First-principles data

r²SCAN predicts that AlSiO3 (P-31m) (remark: doubtful) has an electron effective mass m* of 2.42 m_e.
r2SCAN+D3(BJ) gives a two-dimensional (2D) nanosheet of ZrSn2S6 (P-31m) (3-layer slab) an electron effective mass m* of 0.46 m_e.
GGA-PBEsol predicts that Cs2Rb2Ag2PAs (Pm) (remark: doubtful) has an electron effective mass m* of 0.41 m_e.
r2SCAN+rVV10 gives Ti3Pt2NiSi3 (P3m1) an electron effective mass m* of 1.89 m_e.
GGA-PBEsol predicts that SrCaW2O8 (P2) has an electron effective mass m* of 2.35 m_e.
PBEsol+D3 predicts that In3P2As (C2) (remark: doubtful: the gap is so narrow that the bands may be inverted) has an electron effective mass m* of 0.02 m_e.
r²SCAN predicts that SrCaSe3S (Aem2) has an electron effective mass m* of 0.42 m_e.
HSE12s gives Cu2CrS4 (I-42m) an electron effective mass m* of 1.61 m_e.
r²SCAN gives HfTiNi2SiGe (Cm) (remark: doubtful) an electron effective mass m* of 0.79 m_e.
r²SCAN predicts that SnSi3O8 (P3) has an electron effective mass m* of 0.75 m_e.
r²SCAN gives Ba2ZrMnO6 (Fm-3m) (remark: not the ground state; doubtful) an electron effective mass m* of 0.50 m_e.
WC predicts that Ba2AlGa3O8 (P3) has an electron effective mass m* of 0.38 m_e.
r²SCAN predicts that YLuH2O2S2 (Pm) has an electron effective mass m* of 1.33 m_e.
r2SCAN+rVV10 predicts that Ba2CoB2O6 (C2/m) (remark: not the ground state; doubtful) has an electron effective mass m* of 4.89 m_e.
rVV10 predicts that a sheet of InSb5Se4Te5 (Cm) (2 layers) has an electron effective mass m* of 0.15 m_e.
r²SCAN gives K2HfF6 (P-62m) an electron effective mass m* of 0.67 m_e.